α-cristobalite SiO2(101) surface with 4.9 single silanol groups per nm², N atom (in a molecule with no bond to the surface; bonded to 2 H and N; accepting an H bond from O; one of 2 alike) of intact adsorbed N2H4, adsorption density 0.61 nm⁻²
functional: HSE06 ΔSCF on r²SCAN+rVV10 geometries
remark: not checked against measurements
N 1s core-electron binding energy shift (ΔCEBE) relative to N bound to 2 H and N in an isolated N2H4 molecule: 0.77 eV